DFT results

According to HSE06, In on Ga's site next to a vacancy of Ga in wurtzite GaN [P63mc] (charge -2, spin 1/2, about Cs symmetry, nucleus: N with 2 Ga at 1.90 Å and 1 In at 2.07 Å, with the most spin) has an isotropic part of the nitrogen-14 hyperfine tensor of 40.0 MHz, an axial part b of the ¹⁴N hyperfine interaction (A∥ = a_iso + 2b) of 38.0 MHz, a quadrupolar coupling constant CQ for nitrogen-14 of 4.15 MHz, a η of 0.09, a N↑ − N↓ in the atom's Voronoi cell of 0.835 electrons and a Ns↑ − Ns↓ in the atom's PAW sphere of 0.025 electrons.
According to PBE0-D3(BJ)//ωB97X-D3(BJ), the gas-phase conversion of TaBr5 to Ta(SiCl3)Br4 via silylation by Si2Cl6 with release of SiBrCl3 (remark: not checked against measurements) has an activation enthalpy at 298 K relative to the separated reactants on the singlet surface of 165.6 kJ mol⁻¹.
At the LAK on r2SCAN geometries level, an O atom (bonded to 1 Ga and 3 Zn; 2.79 Å from the defect) at an O vacancy (charge +2; the missing O was bonded to 1 Ga and 3 Zn; nearest metals Ga at 1.8 Å, Zn at 2.0 Å, Zn at 2.3 Å, Zn at 2.5 Å and Ga at 2.9 Å) in amorphous 1:1:4 indium-gallium-zinc oxide (remark: such values missed their lab check; a learned potential made the glass) shows a C_Q(¹⁷O) of -2.69 MHz.
At the r2SCAN level, an O atom (bonded to 2 In and 3 Zn; 2.96 Å from the defect) at interstitial H (charge -1; as H on metal; nearest metals Zn at 1.6 Å, Zn at 1.7 Å, In at 2.8 Å, Zn at 2.8 Å and Zn at 3.3 Å) in amorphous oxide of In and Zn in the atomic ratio 1:2 (remark: such values missed their lab check; a learned potential made the glass; usually not the lowest form at this charge) shows a C_Q(¹⁷O) of -3.17 MHz and a quadrupole asymmetry parameter η of 0.38.
At the harmonic transition-state theory on RPBE//rev-vdW-DF2 level, the reaction SiCl2F* → SiCl2* + F* on Si-terminated HfSi(210) (axes b < c < a) shows a decadic logarithm of the forward rate coefficient in s⁻¹ at 200 °C of 7.9, a decadic logarithm of the forward rate coefficient in s⁻¹ at 300 °C of 8.8, a decadic logarithm of the forward rate coefficient in s⁻¹ at 400 °C of 9.4 and a log10 of the reverse rate coefficient in s⁻¹ per surface site at 300 °C, for unit coverages of the reacting species of 8.3.
At the r2SCAN+rVV10 level, the reaction H2S(g) → SH* + H* (dissociative adsorption; SH goes to the Ge adatom and H to the Ge rest atom) at an adatom and the nearest rest atom (bare Ge and bare Ge) on clean Ge(111)-2×2 with adatoms (1.66 nm² cell) shows a zero-point energy correction to the activation energy from the adsorbed state of -0.06 eV, a ZPE(TS) − ZPE(separated reactants) of -0.03 eV, a zero-point correction to E_ads before reaction of 0.03 eV and a change in the product's energy relative to the separated reactants on including ZPE of 0.05 eV.
According to r2SCAN molecular dynamics, the recoil ejection of HfCl2 from the surface of rearranged form of bare monoclinic HfO2(001), then modified (added HCl: 5.7 per nm²) (Hf at z_top − 2.20 Å (z_top = highest atom), HfCl2 kicked as one unit along the outward normal with its shared ligands, bonded to the surface via 5 Hf-O and 1 Cl-Hf, A = 1.06 nm², T = 0 K, 10.75 eV recoil, single trajectory, fragment = kicked atoms + ligands that went with them − any that came off) (remark: may be off, as the trajectory didn't conserve energy well) has a sphere-projected magnetic moment of the leaving fragment at 317.39 fs of 0.00 μB, a sphere-projected magnetic moment of the leaving fragment at 498.89 fs of 0.00 μB and a sphere-projected magnetic moment of the leaving fragment at 601.79 fs of 0.00 μB.
According to PBEsol on r2SCAN+rVV10 geometries, a short-circuited Cu(001)/Hf0.5Zr0.5O2(001)/Cu(001) capacitor with the film in the ferroelectric Pca2_1 phase (8 cation layers thick, ordered alloy, fcc Cu strained to match the film, abrupt interfaces, single domain, polarization relative to cubic fluorite) (remark: the same calculation in HSE06 missed its lab check) has an n-type SBH (polarization away from the interface) of 1.53 eV, an electron Schottky barrier height with polarization pointing toward the interface of 1.85 eV, a hole Schottky barrier height with polarization pointing away from the interface of 2.50 eV and a φBp at the interface where P points from the film into the electrode of 2.18 eV.
According to r2SCAN on r2SCAN+rVV10 geometries, a Cl atom (in Cl4W; bonded to W, and to 2 Co of the surface; Cl-W 2.43 Å, Cl-surface Co 2.49 to 2.55 Å) of reacted WCl6 (split into Cl4W (on Co) and 2 × Cl (on Co)) on bare Co(0001) (coverage 1.19 per nm²) (remark: other products may be lower) has a ground-state partial charge on Cl from Bader analysis of -0.56 e, a Bader atomic charge q(Cl) in the core-hole final state, hole charge counted of -0.05 e and a number of electrons gained by the adsorbate on core-hole formation from Bader analysis, which overestimates the charge transfer of 0.73.
At the r2SCAN level, interstitial C near the interface of nitrided SiO2 on the polar faces of 4H-SiC (0.6 Å into the amorphous SiO2 from interface 2, the C face, (000-1), of 4H-SiC against nitrided SiO2, bonded to 2 C at charge +2, bonded to 1 C + 3 Si at charge -2) (remark: one site in one model; shallow levels aren't counted; includes a wider rearrangement of the stack; its rebonding leaves an atom further out short of a bond; the defect moves or rebonds away from this site) shows a favored charge state with the Fermi energy at the 4H-SiC VBM of 1 e and a q at EF = E_CBM (4H-SiC) of 0.00 e.
According to harmonic transition-state theory on RPBE//rev-vdW-DF2, the dissociation of adsorbed ZrF3 into adsorbed ZrF2 and adsorbed F on the Si-terminated (021) surface of ZrSi2 (c < a < b setting) has a decadic logarithm of the forward rate coefficient in s⁻¹ at 200 °C of 3.6, a decadic logarithm of the forward rate coefficient in s⁻¹ at 300 °C of 5.3, a decadic logarithm of the forward rate coefficient in s⁻¹ at 400 °C of 6.4 and a log10 of the reverse rate coefficient in s⁻¹ per surface site at 300 °C, for unit coverages of the reacting species of 7.3.
According to r2SCAN on r2SCAN+rVV10 geometries, one HF molecule in Si52N56H16 model of Si-rich a-SiN:H with 13% hydrogen content (most stable site in a single supercell, center 2.29 Å from the nearest unperturbed host atom, shortest guest–host distance d(H–N) = 1.62 Å) (remark: not checked against measurements; the glass is a bond-switching model; for the intact gas, which may also react with the glass) has a binding energy of the dissolved species in the host (free gas as zero, negative if bound) of -0.62 eV.